Simulation summary

At the PBEsol level, Pb3ZrNb2O9 in P4/mmm shows a cell volume per atom of 13.5 Å³ per atom. At the PBEsol level, Ti2HfO5 (titanium hafnium oxide) in Cm ((001)-plane biaxial strain: -1.2%) shows a largest O–ligand distance in the first coordination shell of 2.231 angstrom and a relative change in the (001) interplanar spacing of 0.904 %.